ordered GaTe₀.₅Se₀.₅ (P3m1, #156) / LDA (remark: doubtful: the gap is so narrow that the bands may be inverted) / mean electron effective mass 0.06 electron masses
PbSiN₂ (P3m1, #156), (0001) biaxial strain, ε = -0.5% / LDA (remark: doubtful) / mean electron effective mass 0.58 electron masses
SrAl₂HfO₆ (R32, #155), in the unit cell of BaAl₂HfO₆ / r2SCAN / mean electron effective mass 0.64 electron masses
Sr2LaTaO6 (R-3) / PBEsol / mean electron effective mass 0.67 electron masses
CdPb₂SeTe₂ (P3m1, #156) / PBEsol / mean electron effective mass 0.43 electron masses
Cu₃TaAs₂I₂ (Cmm2, #35) / PBEsol (remark: doubtful) / mean electron effective mass 1.30 electron masses
ordered Mg₀.₅Zn₀.₅Sn₂O₅ (Amm2, #38) / PBE / mean electron effective mass 0.24 electron masses
GeSiO4 (Cc), -0.8% biaxial strain in the (001) plane / PBEsol / mean electron effective mass 0.56 electron masses